{"compound": "Li2MnTiO4", "space_group": "P4122", "method": "r2SCANh", "total magnetic moment per atom [μB per atom]": 0.0}
{"compound": "CsKZnPH", "space_group": "Cmc2_1", "method": "r2SCAN+rVV10", "total magnetic moment per atom [μB per atom]": 0.0}
{"compound": "NiTi11O24", "space_group": "Pmmm", "method": "r²SCAN", "total magnetic moment per atom [μB per atom]": 0.0}
{"compound": "cubic Tm2O3", "method": "r²SCAN", "remark": "4f moments left out", "total magnetic moment per atom [μB per atom]": 0.0}